triclinic As2Cu2Zn (P1) / r²SCAN+rVV10 / net magnetic moment μ: 0.00 μB per atom
triclinic MgSO3·5H2O (P1) / r²SCAN+rVV10 / net magnetic moment μ: 0.00 μB per atom
YIF8 (I-4m2) / r²SCAN+rVV10 / net magnetic moment μ: 0.00 μB per atom
orthorhombic Ga7Ge2 (Cmce) / r2SCAN / net magnetic moment μ: 0.00 μB per atom
trigonal BaBi4Mg5 (P-3m1) / r²SCAN+rVV10 / net magnetic moment μ: 0.00 μB per atom
tetragonal AgMg2O8P2 (I4cm) / HSE06 / net magnetic moment μ: 0.00 μB per atom
rhombohedral Ga4O3 (R-3m) / r2SCAN / net magnetic moment μ: 0.00 μB per atom
rhombohedral FeHf2Nb (R-3m) / r2SCAN / net magnetic moment μ: 0.00 μB per atom
rhombohedral AlCoO3 (R-3) / r²SCAN+U / net magnetic moment μ: 0.00 μB per atom
hexagonal CuNi3 (P63/mmc) / r2SCAN / net magnetic moment μ: 0.43 μB per atom
Ca2MnTc3O9 (Pnma) / r²SCAN+U / net magnetic moment μ: 0.00 μB per atom
orthorhombic EuPtTe5Ti (Cmmm) / r2SCAN (remark: the magnetic order is undecided) / net magnetic moment μ: 0.00 μB per atom
monoclinic O7STi2 (C2) / r²SCAN+rVV10 / net magnetic moment μ: 0.00 μB per atom
CuNb2O6 (I41/amd) / r2SCAN / net magnetic moment μ: 0.00 μB per atom
TiTa2Fe4IrSn3 (I-4m2) / r2SCAN / net magnetic moment μ: 0.00 μB per atom
monoclinic Sb4Ti3 (C2/m) / r²SCAN+rVV10 / net magnetic moment μ: 0.00 μB per atom
monoclinic CCl6Ho (P21/m) / r²SCAN+rVV10 (remark: 4f moments left out) / net magnetic moment μ: 0.00 μB per atom
orthorhombic BaCrMoTe4 (Pmma) / r2SCAN (remark: the magnetic order is undecided) / net magnetic moment μ: 0.86 μB per atom
BaZrWN4 (P-1) / r2SCAN / net magnetic moment μ: 0.00 μB per atom
triclinic Sc2SeTe2 (P-1) / r²SCAN+rVV10 / net magnetic moment μ: 0.00 μB per atom
W2CrCu3 (Pma2) / r2SCAN / net magnetic moment μ: 0.00 μB per atom
Ba2SmMgN3 (P-1) / r2SCAN (remark: 4f moments left out) / net magnetic moment μ: 0.00 μB per atom
tetragonal Be5Se2Te3 (I-4m2) / r2SCAN / net magnetic moment μ: 0.00 μB per atom
I-Cu2WS4 (I-42m) / r2SCAN / net magnetic moment μ: 0.00 μB per atom